Calculated properties

Q: What does r2SCAN give for MgPb2Se3 [P-3m1] (-1.2% biaxial strain in the (0001) plane)?
A: The V/N is 26 A^3/atom.

Q: What does r2SCAN give for GaInS₂Te [Cc]?
A: The Ga–neighbour distance averaged over the 4 closest atoms is 2.395 Å and the In–neighbour distance averaged over the 4 closest atoms is 2.636 Å.

Task: estimate the PBEsol result for ZnBeSe₂ [P3m1] (-3% uniaxial strain along [0001]).
Answer: calculated lowest direct bandgap 2.384 eV

Task: estimate the r2SCAN result for Ag₂CuPd₃O₆ [P2/m] (on the lattice of Pd3Ag2AuO6) (remark: without LO-TO splitting).
Answer: highest phonon wavenumber at q = 0 (without LO–TO splitting) 560 cm^-1